Computed values

[r2SCAN] KDP-type H6AsNO4, carbon replacing nitrogen, 1 in 4 (remark: doubtful: the cell's symmetry or starting geometry may have kept it from a lower structure): substitutional energy = 4.33 eV
[r2SCAN] Ca3Cu7Ga2 intermetallic (space group No. 12): cell length a = 9.148 angstrom, b = 5.282 angstrom, lattice parameter c = 8.741 angstrom
[PBEsol+D3] SiBiTe3 (space group No. 162), isolated sheet, 1 layer: electron affinity = 3.99 eV
[PBEsol] barium strontium oxide Ba2Sr2O3 (space group No. 35) (remark: doubtful: the gap is so narrow that the bands may be inverted): conduction-band effective mass = 0.27 m_e
[HSE06] CuGePS (space group R3m), (11-20) surface, 3.7 Å film: calculated band gap = 2.06 eV
[rVV10] nevskite (bismuth monoselenide), tantalum replacing bismuth (site 1 of 3), 1 in 18 (remark: doubtful: the moment doesn't fit the electron count, so bands are partly filled on this k-mesh): net spin magnetisation per cell = 1.324 Bohr magnetons, maximum spin magnetic moment on a single atom = 0.604 Bohr magnetons
[HSE06] titanium vanadium germanide Ti2VGe6 (space group No. 21), (0 0 1) surface, 6.7 Å film: N(E) within ~0.2 eV of EF = 0.656 states/eV per atom
[PET-MAD-S 1.6 (machine-learned potential)] Mg3ZrTa2Zn3Sn3 (space group P-1): average volume per atom = 18.8 Å³ per atom
[WC] TaTi2WMo2 intermetallic (space group No. 123): N(E) within ~0.4 eV of EF = 1.319 states/eV per atom
[HSE06] strontium iridium aluminum germanide Sr2Ir4AlGe3 (space group No. 115), neutral vacancy on the germanium sublattice (4-fold site), 30-atom cell: N(E) within ~0.4 eV of EF = 0.312 states/eV per atom
[vdW-DF-C09] ZrIr2In intermetallic (space group No. 139), (1 0 0) surface, 6.4 Å film: workfunction = 4.08 eV
[r2SCAN] Ti3Pd5 intermetallic (space group No. 123), lead replacing titanium (next to 10 Pd and 4 Ti), 1 in 12: cell length a = 3.295 angstrom, lattice parameter c = 11.48 angstrom, average distance from the dopant site to its 14 nearest neighbors = 2.986 angstrom, per-atom volume change ΔV/V0 = 1.565 %